HfZr2Ru3 in P4/mmm (-4.5% uniaxial strain along [001]) was studied in hybrid DFT (HSE06), where its near-Fermi-level density of states (DOS, window half-width ≈ 0.2 eV) equals 0.204 states/eV per atom, its strain energy equals 42.85 meV atom⁻¹ and its stress along the uniaxial loading direction (positive for tension) equals -18.12 GPa.
Sc2PtPd in Fm-3m was studied in SCAN, where its near-Fermi-level density of states (DOS, window half-width ≈ 0.2 eV) equals 0.546 states/eV per atom and its mean Fermi speed equals 6.679 10⁵ m/s.
Within M11-L, LiYAuGa in F-43m is found to have a near-Fermi-level density of states (DOS, window half-width ≈ 0.2 eV) of 0.515 states/eV per atom.
LaCu2GeSi in I4mm was studied in vdW-DF3-opt2, where its near-Fermi-level density of states (DOS, window half-width ≈ 0.2 eV) equals 0.282 states/eV per atom.